crystal; space group; system; functional; remark; result
scheelite-type ZrGeO4; -; shear strain of +4.5% between the [100] and [001] directions; HSE06 hybrid DFT; -; calculated band-gap energy 5.81 eV
orthorhombic Br1 I2 Na3; Imm2; -; HSE06 hybrid DFT; -; calculated lowest direct band-gap energy E_dir 4.715 eV
tetragonal Co1 Li2 Mn1; P4/mmm; -; GGA-PBEsol; -; mL (most magnetic element) 0.020 μ_B
C4HN5; P21/c; +0.5% uniaxial strain along [100]; DD-RSH-CAM; -; calculated band-gap energy 7.05 eV
trigonal S2 Se4 W3; P3m1; +1% [11-20] uniaxial strain; HSE06+D3; -; V/N 20.1 Å^3/atom
orthorhombic Ag1 O6 Pd1 Pt2; Cmmm; (001) biaxial strain, ε = +2.4%; r2SCAN meta-GGA; -; calculated band-gap energy 0.00 eV
tetragonal C1 Ca4 Mn4 N3 P4; I4mm; -; GGA-PBEsol; -; calculated band-gap energy 0.00 eV
tetragonal As2 In7 P5; I-4m2; -; vdW-DF-cx; doubtful: it includes the strain energy of another functional's geometry; formation energy per atom -0.18 eV per atom
tetragonal Co3 V1; I4/mmm; using the VPd3 cell parameters; GGA-PBEsol; doubtful; net magnetic moment μ 0.69 μB per atom
YGe3; Cmcm; at 2 GPa; GGA-PBEsol; -; V/N 19.6 Å^3/atom
triclinic Bi1 I4 Te2; P-1; -; DFT-LDA; -; V/N 39.6 Å^3/atom
tetragonal Ga5 Ir1 U1; P4/mmm; +1.5% [100] uniaxial strain, lateral dimensions fixed; GGA-PBEsol; -; lowest zone-centre optic mode frequency (negative when imaginary) 99.15 1/cm
tetragonal Mn1 P1 Sr1; P4/nmm; 1.5 GPa; DFT-LDA; -; "density of states N(E) averaged over approximately EF ± 0.2 eV 0.769 states/eV per atom; spin polarisation in the vicinity of the Fermi level -41.78 %; maximum local spin moment 1.295 μ_B; MAE (positive for easy axis) 0.093 meV/atom; MAE density (easy axis if positive) 0.740 MJ/m³; mL (most magnetic element) 0.026 μ_B"
rhombohedral Co1 Os1 Zr2; R-3m; (110) biaxial strain, ε = +1.5%; SevenNet-0 (machine-learned potential); not the ground state; "strain energy Es 3.366 meV/atom; avg. in-plane stress (+ = tension) 2.055 GPa"
cubic Mn7 Si1; Fm-3m; -; TM; doubtful: it includes the strain energy of another functional's geometry; formation energy per atom 0.09 eV per atom
monoclinic Pt1 Se3 Te1 Ti1; Cm; 1.5 GPa; r2SCAN+rVV10; -; calculated band-gap energy 0.00 eV
In8As7Sb; P-4m2; -; SevenNet-0 (machine-learned potential); -; B0 40 GPa
NpNi2Ge2; P4/mmm; +1.5% uniaxial strain along [001]; GGA-PBEsol; doubtful: the reference from which the result counts may be unsound; strain energy Es 0.398 meV/atom
monoclinic Cl4 Hf2 O1 Te3; Cm; -; r2SCAN-L; -; effective mass of electrons 1.11 mₑ
orthorhombic Hf1 Pt4 Sb4 Ti2; Ama2; -; DD-RSH-CAM; -; calculated band-gap energy 1.12 eV
PbGeP2; I-42d; -; MS-B86bl; -; V/N 24.1 Å^3/atom
trigonal Hg1 Mg1 S2; P3m1; -; SCAN+rVV10; -; calculated band-gap energy 1.06 eV
tetragonal C1 Se2; P42/mnm; 3 GPa; r2SCAN+rVV10; -; "unit-cell parameter a 5.031 Å; length of lattice vector c 5.644 Å; volumetric mass density 3.952 g cm⁻³; mean nearest-neighbour distance 1.685 Å"
Li2CdSnS4; I-42m; -; SevenNet-0 (machine-learned potential); -; "G_VRH 15.13 GPa; VRH-averaged elastic modulus E 39.50 GPa; second-order elastic constant C11 49.85 GPa; second-order elastic constant C12 32.00 GPa; second-order elastic constant C13 25.61 GPa; second-order elastic constant C33 41.19 GPa"